Calculations on the (001) facet of Ca₈Mg₂Rh [C2/m, #12] (13.4 Å thick) with DFT (r2SCAN) yield a mean distance to the nearest neighbour of 3.100 Å, a distance between the film's outermost nuclei of 11.99 Å and a shortest distance between two atoms of 2.733 Å.

Calculations on the (001) surface of RhCo4 [I4/mmm] (8.7 Å film) with PET-OMat-S (machine-learned potential) yield a surface energy of 2.61 J/m².

Calculations on the (100) surface of HfTaSi [P4/nmm] (7.6 Å film) with SCAN+rVV10 yield a work function of 4.27 eV.

Calculations on a (100) surface slab of Mg₃Hf₂TiN₆ (thickness t ≈ 13 Å (ordered-cell indices), Mn substitution at the outermost Mg sites) with DFT (r2SCAN) yield a work function of 3.14 eV.

Calculations on a neutral As vacancy (next to 6 Nb) in TaNb7As2P6 [Cm] (32-atom cell, from the pure elements) with hybrid DFT (HSE06) (remark: doubtful: it includes the strain energy of another functional's geometry) yield a formation energy of 4.24 eV.

Calculations on WTi₂O₆ [P-31m, #162] with DFT (LDA) yield a magnetic moment of 0.14 μB per atom.

With PET-OMAD-S (machine-learned potential), we obtain for the (110) surface of Ta2CN [Cmc21] (4.1 Å film) a surface energy of 2.73 J/m².

Calculations on the (100) facet of BaMgS₂ [Pnma, #62] (3.6 Å thick) with EV93 yield an ionization energy of 4.39 eV.

Calculations on Ti₅In₂ [C2/m, #12] with r²SCAN+D3(BJ)+SOC yield a density of states within about 0.4 eV of the Fermi level of 1.028 states/eV per atom.

With DFT (PBEsol), we obtain for an arsenic dopant on a phosphorus site in LaPd₅P [P4/mmm, #123] (substituted fraction x = 1/4) a substitution energy of 0.45 eV.

With DFT (PBEsol), we obtain for PbTe₂ [Pa-3, #205] a volume of 37.0 Å³ per atom.

With DFT (PBEsol), we obtain for a tin dopant on a magnesium site (site 2 of 3) in Mg₇In [P-6m2, #187] (dopant: Sn, 4.76%) a density of states within about 0.4 eV of the Fermi level of 0.420 states/eV per atom.

With DFT (PBEsol), we obtain for a neutral Ru-on-Sn antisite in ZrRu2Sn [P4/mmm] (32-atom cell) a computed gap between filled and empty levels of 0.000 eV.

With DFT (r2SCAN), we obtain for a neutral phosphorus vacancy (site 2 of 3) in In₂PAs [Pmm2, #25] (32 atoms per supercell) a mean outward shift of the defect site's first shell of neighbours of -0.215 Å and a largest shift of a host atom of 0.440 Å.

With DFT (r2SCAN), we obtain for a neutral aluminum vacancy in LaYGaAl [F-43m, #216] (32-atom cell, μi = μi(pure element)) (remark: doubtful) a formation energy of 1.00 eV.

Calculations on Br substituting for Se in Pd3Se [Cmcm] (1 in 8) with r²SCAN-L (remark: doubtful: it includes the strain energy of another functional's geometry) yield a substitution energy of 1.11 eV.

With HISS, we obtain for In₃Ga₅P₇As [Cm, #8] a computed widest gap near the Fermi level of 2.186 eV and a computed gap between filled and empty levels of 2.186 eV.

With DFT (PBEsol), we obtain for zircon-type LuCrO₄ a density of states within about 0.4 eV of the Fermi level of 0.406 states/eV per atom, a spin polarisation near the Fermi level of 92.98 % and a largest spin moment on one atom of 0.786 μB.

Calculations on a (11-20) surface slab of BaSrF₂ (roughly 9 angstroms thick, using the ordered phase's crystallographic axes) with DFT (PBEsol) yield a lattice constant a of 7.058 Å, a lattice constant b of 7.599 Å, a mean distance to the nearest neighbour of 2.426 Å and a height between the outermost atoms of 6.652 Å.

Experiment gives TiO2 (anatase, I41/amd) a mean surface energy of 0.74 J/m² (anhydrous surface). With Buckingham (force field), we obtain for the (110) facet of anatase titanium dioxide (4.0 Å thick) a surface energy of 2.25 J/m².

With AM05, we obtain for a magnesium dopant on an indium site in LaNi₂In [Pmma, #51] (substituted fraction x = 1/8) (remark: doubtful: it includes the strain energy of another functional's geometry) a substitution energy of 0.55 eV.

Calculations on a neutral titanium interstitial in Ti₂Se₃ [P2₁/m, #11] (30-atom simulation cell, Se-rich chemical potentials) with DFT (PBEsol) yield a formation energy of 1.70 eV.

With MACE-MPA-0 (machine-learned potential), we obtain for the (100) facet of NiCu₂Al [I-4m2, #119] (3.6 Å thick) a surface energy of 1.60 J/m².

With r²SCAN+rVV10, we obtain for the (010) facet of SrCuCo₂F₈ [Cmmm, #65] (3.6 Å thick) a largest spin moment on one atom of 2.805 μB.

With hybrid DFT (HSE06), we obtain for Co₂Pt₂Cu [Imm2, #44] a magnetic moment of 0.91 μB per atom.

With DFT (PBEsol), we obtain for a (100) film of ZrIn3 (about 11 Å thick, with Pb for the outermost In) a mean distance to the nearest neighbour of 3.028 Å, a height between the outermost atoms of 9.085 Å and a distance from a replaced site to the nearest atom of the rest of the film of 3.114 Å.

With r²SCAN+rVV10, we obtain for a cadmium dopant on an iridium site in Ca₄IrO₆ [R-3c, #167] (substituted fraction x = 1/4) a net spin moment of the cell of 5 μB and a largest spin moment on one atom of 0.859 μB.

Calculations on the (11-20) facet of MgSc₂Pd₄Sn [R-3m, #166] (6.8 Å thick) with DFT (r2SCAN) yield a surface energy of 1.24 J/m².

Calculations on the (100) facet of ZrCoBC [P4/nmm, #129] (10.1 Å thick) with DFT (PBEsol) yield a density of states within about 0.2 eV of the Fermi level of 0.505 states/eV per atom.

With r²SCAN+D3(BJ)-ATM, we obtain for a gold dopant on a copper site in a sheet of Cu₂SnCl₆ (substituted fraction x = 1/8) an ionization energy of 6.04 eV.

With WC, we obtain for TiMnTe₈ [P422, #89] a magnetic moment of 0.19 μB per atom.

Calculations on an antimony dopant on a germanium site (site 2 of 3) in Ge₅Te₆ [C2/m, #12] (substituted fraction x = 1/15) with rVV10 yield a substitution energy of -0.20 eV.